{"formula": "InGaZnO4 (amorphous, quench rate = 3 K/ps)", "case": "O atom (bonded to 1 In, 1 Ga and 1 Zn; 3.48 Å from the defect) at interstitial H (charge +1; as a hydroxyl; nearest metals Zn at 2.4 Å, In at 2.7 Å, Zn at 2.9 Å, Ga at 3.0 Å and Zn at 3.0 Å)", "xc": "HSE06 on r2SCAN geometries", "remark": "such values missed their lab check; a learned potential made the glass; includes a lasting rearrangement of the glass", "NQCC C_Q for ¹⁷O [MHz]": 5.33}